Computed values

SiH2F2_ads → SiH2F_ads + F_ads on silicon-terminated CoSi2(111)
functional: rev-vdW-DF2
Si-F bond length in the transition state (breaking bond): 1.82 Å
ν‡ (magnitude of the imaginary frequency, fixed slab): 173 cm⁻¹
Q_ads^TS (Bader, net): -0.36 e
ΔZPE‡ (forward): -0.04 eV

rock-salt magnesium oxide, Sr_Mg defect, electrically neutral, 1x10^20 defects/cc
functional: PBEsol (partly with r²SCAN force constants) + T-matrix and Boltzmann transport
remark: the same calculation in r2SCAN missed its lab check
average defect scattering rate of 2 THz phonons from the force-constant difference alone: 0.27 ns⁻¹
average defect scattering rate of 3 THz phonons from the force-constant difference alone: 1.4 ns⁻¹
average defect scattering rate of 4 THz phonons from the force-constant difference alone: 4.9 ns⁻¹
average defect scattering rate of 6 THz phonons from the force-constant difference alone: 37 ns⁻¹
average defect scattering rate of 8 THz phonons from the force-constant difference alone: 110 ns⁻¹
average defect scattering rate of 12 THz phonons from the force-constant difference alone: 180 ns⁻¹

clean RuAl(110) surface, surface Al atom (bonded to 6 Ru and 4 Al, and to Ga of the adsorbate; 0.1 Å below the adsorbate-free surface's top heavy atom) beside intact adsorbed GaEt3, surface coverage 1.00 nm⁻²
functional: PBEsol ΔSCF on r²SCAN+rVV10 geometries
remark: its lab check passed, but had no case like this; partly dissociated, with a bond stretched by over 18%; at best metastable, as a reacted form is lower
E_B(Al 2p3/2) − E_B(substrate Al 2p3/2): 0.21 eV

SiH3(NMe2) adsorbed on bare anatase TiO2(101), molecular adsorption, coverage 0.86 nm⁻²
functional: RPBE-D3//r²SCAN+rVV10
remark: not checked against measurements
electronic adsorption energy ΔE_ads, exothermic negative: -1.06 eV

ruthenium (P63/mmc, No. 194), Mn_Ru at an edge ⟨a⟩ dislocation with a prismatic glide plane, b = 1/3⟨11-20⟩, ξ ∥ [0001], gliding on (1-100), periodic images of the defect 8.5 Å apart along the line
functional: PBEsol
shortest interatomic distance to Mn at the core: 2.47 Å
Loewdin partial charge of the manganese atom at the dislocation core: 0.34 e
lowest-energy site to core center distance: 1.6 Å
percentage excess in Voronoi volume at its preferred site in the pristine core: -4.3 %

amorphous indium gallium zinc oxide with an atomic ratio of In:Ga:Zn = 3:1:1, O atom (bonded to 2 In and 2 Ga; 3.95 Å from the defect) at interstitial H (charge +1; as a hydroxyl; nearest metals Ga at 2.5 Å, Zn at 2.6 Å, In at 2.7 Å, In at 2.9 Å and In at 3.1 Å)
functional: HSE06 on r²SCAN geometries
remark: such values missed their lab check; a learned potential made the glass
electric quadrupole coupling constant C_Q of the O-17 nucleus: 4.28 MHz

Rh(CH2CHCH2)(CO)2* + H* -> Rh(CO)2* + CH3CHCH2* on Rh (111)
functional: rev-vdW-DF2
remark: DFT didn't follow the whole path
Rh-C bond length in the transition state (breaking bond): 2.23 Å
C–H distance in the transition state, forming bond: 1.58 Å
ν‡ (magnitude of the imaginary frequency, fixed slab): 820 cm⁻¹
Q_ads^TS (Bader, net): -0.35 e
ΔZPE‡ (forward): -0.09 eV

amorphous gallium-zinc oxide (1:1 Ga:Zn), O atom (bonded to 1 Ga and 2 Zn; 2.81 Å from the defect) at an O vacancy holding one H (charge +1; as H on metal; the missing O was bonded to 3 Ga; nearest metals Ga at 1.7 Å, Ga at 2.0 Å, Ga at 2.7 Å, Zn at 3.2 Å and Zn at 3.2 Å)
functional: r2SCAN
remark: not checked against measurements; a learned potential made the glass; without the cell's charged background, about 0.2 eV higher per unit of positive charge; with the core hole its sign may differ
ΔE_B(O 1s, initial state) with respect to the pristine-film O average: -0.25 eV
defect-induced initial-state shift in the O 1s binding energy of the same atom: 0.09 eV

NH2/NH-terminated a-Si3N4 (4.3 NH2 nm⁻², 4.3 NH nm⁻²), C atom (in C5HF6O2, which has no bond to the surface; bonded to 3 F and C; one of 2 alike) of reacted hexafluoroacetylacetone (enol) (split into C5HF6O2 (with no bond to the surface) and H (on N)), surface coverage 0.86 nm⁻²
functional: r²SCAN ΔSCF on r²SCAN+rVV10 geometries
remark: not checked against measurements; one small patch, and a learned potential made the glass; the surface is metastable, as it has a lower form; other products may be lower
C 1s core-electron binding energy shift (ΔCEBE) relative to isolated Hhfac (C attached to 3 F and C, bonds to non-H atoms of 1.32, 1.34, 1.35 and 1.54 Å): -2.67 eV
initial-state part of the C 1s shift (relative to C bonded to 3 F and C in gaseous Hhfac, 1.32, 1.34, 1.35 and 1.54 Å from its heavy neighbours): -1.68 eV
final-state (screening) part of the C 1s shift (relative to C bonded to 3 F and C in gaseous Hhfac, 1.32, 1.34, 1.35 and 1.54 Å from its heavy neighbours): -0.99 eV

hydrogenated a-SiCN containing 21 atom % H (Si46N32C26H28 supercell), one He atom, most stable site in a single supercell, center 2.37 Å from the nearest unperturbed host atom, shortest guest–host distance d(He–H) = 2.39 Å
functional: rev-vdW-DF2 on r²SCAN+rVV10 geometries
remark: not checked against measurements; the glass is a bond-switching model
E_sol (vs. free gas, < 0 if bound): -0.01 eV

P substituting for Si at the coincidence interface of tetragonal MoSi2(110) with Ti-terminated TiN(111), one solute atom per 0.71 nm², matched at 4:9 surface cells, rotated by 0.1°, TiN strained by 0.9% and 0.6%
functional: r2SCAN
remark: this method missed its lab check; an idealized interface, with no sites tried inside the TiN; the conductor would break within itself first
solute-induced change in the work of separation per solute atom in the Rice-Wang model, solute on the TiN side after fracture (negative = embrittling): -0.75 eV
change in ideal work of separation per unit area on solute segregation, solute remaining on the TiN surface: -0.17 J/m2

amorphous Al2O3 with 7.2 F per nm², surface Al atom (bonded to 2 F and 2 O, and to C of the adsorbate; 1.0 Å below the adsorbate-free surface's top heavy atom) beside intact adsorbed InMe3, coverage 0.90 per nm²
functional: r²SCAN ΔSCF on r²SCAN+rVV10 geometries
remark: its lab check passed, but had no case like this; one small patch, and a learned potential made the glass; the surface is metastable, as it has a lower form; its calibration, in a metal, may not carry over; at best metastable, as a reacted form is lower; a bond of the surface opens
Al 2p3/2 core-electron binding energy (CEBE) from the adsorbate-free substrate's vacuum level on a scale anchored to one measured line: 81.03 eV

gas-phase reaction Ni(CO)3(PF3) → Ni(CO)3 + PF3
functional: ωB97M(2)//PBE0-D3(BJ)
remark: this method missed its lab check
enthalpy of bond dissociation at 298 K: 150.5 kJ/mol

diamond cubic silicon, O_i-C_Si associate, most stable configuration of each charge state
functional: r2SCAN
minimum principal component of the elastic dipole tensor for q = 0 (positive = expansive): -13.6 eV
median of the three elastic dipole tensor eigenvalues for the defect with charge 0 (positive when the crystal tends to expand): -12.5 eV
largest eigenvalue of the defect force-dipole tensor at charge 0 (positive when the defect expands the lattice): 1.2 eV

gas-phase silylation SiH2Cl2 + SiH2Cl2 → SiHCl2SiHCl2 + H2
functional: ωB97M-V//ωB97X-D3(BJ)
transmission coefficient κ (Eckart tunneling, highest TS, 100 °C): 5.2
transmission coefficient κ (Eckart tunneling, highest TS, 200 °C): 2.4
transmission coefficient κ (Eckart tunneling, highest TS, 300 °C): 1.8
transmission coefficient κ (Eckart tunneling, highest TS, 400 °C): 1.5

vanadium trialuminide (I4/mmm, No. 139), off-center Cl on the V site, tetragonal D0_22-ordered, space group I4/mmm (No. 139)
functional: r2SCAN
ΔV_rel, 256-site supercell: 13.5 Å³
d_min(defect–Al): 2.40 Å
off-center displacement of the Cl defect atom: 0.89 Å